First-principles data

## Ru2Cl3Br3 in Amm2, S substitutional on Br (S_Br) (site 1 of 2), with 8.33% sulfur
rVV10 results
remark: doubtful: the average over energy may be far from the value at the Fermi level itself, and can even change the other way
average DOS within approximately ±0.4 eV of the Fermi level: 0.637 states/eV per atom

## Al5PAs4(100) surface in I-4m2, t_film = 4.0 Å
GGA-PBEsol results
ionisation energy: 5.65 eV